Calculated properties

[PBEsol] CuPt-ordered Ga2PAs [R3m], +1% biaxial strain in the (0001) plane, other dimensions held: strain energy = 2.060 meV/atom, average in-plane stress (tensile positive) = 1.844 GPa
[TM] rhombohedral KNbO3 [R3m], +1.5% uniaxial strain along [1-100]: strain energy = 1.222 meV/atom, uniaxial tensile stress (negative in compression) = 2.192 GPa
[vdW-DF-C09] cesium hexafluoroaurate(V) [R3̄, no. 148], -2% biaxial strain in the (10-10) plane: strain energy = 2.756 meV/atom, average in-plane stress (tensile positive) = -1.426 GPa
[N12] red copper oxide [Pn3̄m, no. 224], +2.25% uniaxial strain along [111], other dimensions held: strain energy = 1.933 meV/atom, uniaxial tensile stress (negative in compression) = 2.642 GPa
[r²SCAN+D3(BJ)] ordered In₀.₅Ga₀.₅S₀.₅Se₀.₅ [Cm, no. 8], -1.5% biaxial strain in the (001) plane: strain energy = 2.526 meV/atom, average in-plane stress (tensile positive) = -1.169 GPa
[PBEsol] Mg₂CdHgZn₂Te₆ [P2, no. 3], -2.4% biaxial strain in the (001) plane: strain energy = 8.731 meV/atom, average in-plane stress (tensile positive) = -2.112 GPa
[r2SCAN] Rb₂Li₂CaZnSe₄ [C222, no. 21], +1.12% shear strain between [010] and [001]: strain energy = 0.064 meV/atom, stress in shear = 0.066 GPa
[r2SCAN] wurtzite aluminium nitride [P6₃mc, no. 186], -2% uniaxial strain along [0001]: strain energy = 4.526 meV/atom, uniaxial tensile stress (negative in compression) = -6.598 GPa
[r2SCAN] Li2CdSnBr6 [R3], -0.75% biaxial strain in the (10-10) plane: strain energy = 0.378 meV/atom, average in-plane stress (tensile positive) = -0.295 GPa
[LDA] In₂NP [P3m1, no. 156], -0.75% biaxial strain in the (0001) plane: strain energy = 1.097 meV/atom, average in-plane stress (tensile positive) = -1.234 GPa
[revTPSS] zinc telluride [F4̄3m, no. 216], -1.2% uniaxial strain along [001]: strain energy = 0.904 meV/atom, uniaxial tensile stress (negative in compression) = -0.472 GPa
[TM] Pd₃Si₂ [R3̄m, no. 166], -2.4% biaxial strain in the (0001) plane (remark: doubtful): strain energy = 16.35 meV/atom
[PET-OMat-S (machine-learned potential)] Heusler MnCo₂Si, +0.5% biaxial strain in the (001) plane: strain energy = 0.382 meV/atom, average in-plane stress (tensile positive) = 1.166 GPa
[PET-OMAD-S (machine-learned potential)] GaBP₂ [P3m1, no. 156], +2.4% biaxial strain in the (10-10) plane, other dimensions held: strain energy = 14.88 meV/atom, average in-plane stress (tensile positive) = 6.059 GPa
[MS-B86bl] ordered In₀.₅Ga₀.₅P₀.₅As₀.₅ [R3m, no. 160], -3% biaxial strain in the (0001) plane: strain energy = 19.95 meV/atom, average in-plane stress (tensile positive) = -4.561 GPa
[r²SCAN0+SOC] Ga5PAsSb3 [R3m], +0.8% biaxial strain in the (10-10) plane: strain energy = 1.588 meV/atom, average in-plane stress (tensile positive) = 1.215 GPa
[PET-OMat-S+D3(BJ) (machine-learned potential)] delafossite YCuO2 [R-3m], +4.5% shear strain between [11-20] and [1-100]: strain energy = 6.565 meV/atom, stress in shear = 2.908 GPa
[LDA] Mg₂LaHgP₃ [P6₃/mmc, no. 194], +2.4% uniaxial strain along [11-20], other dimensions held: strain energy = 4.557 meV/atom, uniaxial tensile stress (negative in compression) = 2.847 GPa
[SevenNet-0 (machine-learned potential)] AlB2-type ScB2 [P6/mmm], +1.5% uniaxial strain along [0001]: strain energy = 1.144 meV/atom, uniaxial tensile stress (negative in compression) = 2.410 GPa
[LDA] tetradymite (Bi2Te2S) [R-3m], +2.25% shear strain between [1-100] and [0001]: strain energy = 1.162 meV/atom, stress in shear = 0.530 GPa
[PET-OMAD-S+D3(BJ) (machine-learned potential)] kesterite Cu2ZnSnSe4 [I-4], +1.5% shear strain between [110] and [001]: strain energy = 0.534 meV/atom, stress in shear = 0.518 GPa
[MACE-MPA-0+D3(BJ) (machine-learned potential)] TiSnS4 [P-3m1], +1.5% biaxial strain in the (0001) plane: strain energy = 4.741 meV/atom, average in-plane stress (tensile positive) = 2.419 GPa
[PET-MAD-S 1.6 (machine-learned potential)] yttrium monoaluminate [Imma, no. 74], -2% uniaxial strain along [100]: strain energy = 4.710 meV/atom, uniaxial tensile stress (negative in compression) = -7.574 GPa
[LDA] Sc₂S₂Te [Immm, no. 71], +3% biaxial strain in the (100) plane: strain energy = 16.20 meV/atom, average in-plane stress (tensile positive) = 3.631 GPa